{"compound": "α-cristobalite SiO2(101) with 4.9 single silanols per nm²", "system": "O atom (in C2H8HfInO3; bonded to Hf and In; accepting an H bond from O) of the adsorbed product of the step Hf-O-H* + InMe3 → Hf-O-InMe2* + CH4 (earlier: HfCl4 binds at O-H and loses Cl as HCl, then H2O replaces the grafted group's Cl with OH, releasing HCl (three times)), coverage 0.61 per nm²", "method": "HSE06 ΔSCF on r2SCAN+rVV10 geometries", "remark": "not checked against measurements; the product may have lower forms", "core-level O 1s binding-energy shift (relative to O bonded to 2 H in gaseous H2O) [eV]": -4.42}